Calculated properties

At the r2SCAN level, YRh$_5$Si$_2$ in #71 shows a calculated band gap of 0.00 eV.
According to r²SCAN+U shifted to the HSE06 gap, CrO(PO$_4$) in #9 has a refractive index at long wavelengths of 2.02, an electronic permittivity of 4.06, a refractive index at 589 nm of 2.09, a birefringence at long wavelengths of 0.137, a birefringence at 589 nm of 0.149 and a Abbe number of 16.